First-principles data

| compound | system | theory | remark | result |
|---|---|---|---|---|
| methylated amorphous SiO2 (a model of SiOCH), with 2.8 Si-CH3 and 1.4 OH per nm², carrying the product of O-H* + WCl5 → O-WCl4* + HCl | H2 adsorbed, 1.45 nm² cell | rev-vdW-DF2//r2SCAN+rVV10 | not checked against measurements; one patch of a glass that a learned potential made; the reference surface relaxed to a lower form; the slab may have a lower form | adsorption energy for molecular (undissociated) adsorption, negative if favorable -0.03 eV |
| amorphous HfO₂ film surface with an areal OH density of 6.7/nm² | reaction O-H* + HfCpCl3 → O-Hf(C5H5)Cl2* + HCl (HfCpCl3 = trichloro(cyclopentadienyl)hafnium) at a full inhibitor layer of bis(dimethylamino)dimethylsilane (bound by SiMe2(NMe2)2 + H* → SiC4H12N* + C2H7N; 1.7 per nm²), in-plane cell area 1.19 nm² | r2SCAN+rVV10 | not checked against measurements; from a constrained structure, not a true saddle; one patch of a glass that a learned potential made; the top may be a constrained point on the way into the layer | transition-state energy relative to the separated reactants -0.23 eV; TS energy on the inhibited surface relative to that on the uninhibited surface, each at its best site 0.98 eV |
| pristine (100) surface of TiN | reaction [C2H5S2]* + Ru(EtCp)2 → EtCp* + [C2H5S2]Ru(EtCp)* (Ru(EtCp)2 = bis(ethylcyclopentadienyl)ruthenium) at a full inhibitor layer of 1,2-ethanedithiol (bound by ethanedithiol → C2H5S2* + ½ H2; 3.4 per nm²), less one molecule per cell,, in-plane cell area 1.78 nm² | r2SCAN+rVV10 | an unconfirmed saddle; other bonds change too; the reference layer relaxed to a lower form | transition-state Ru–S distance (reacting atoms) 2.99 Å; transition-state C–Ti distance (reacting atoms) 2.62 Å; reacting Ru-C distance at the transition state, shortest of 5 2.35 Å; d(Ru–C)_TS, longest of 5 reacting pairs 2.89 Å |
| clean Ru(0001) | tetrakis(dimethylamido)hafnium adsorbed on a full inhibitor layer of 1-octanethiol (bound by OctSH → C8H17S* + ½ H2; 5.7 per nm²), 1.57 nm² surface unit cell, gas-phase pressure of 10 Pa | transition-state theory on rev-vdW-DF2//r2SCAN+rVV10 | not checked against measurements; with estimated vibrations | log10 of the equilibrium fractional coverage of the molecular (non-dissociated) precursor state at 250 °C, ignoring its reactions -11.8 |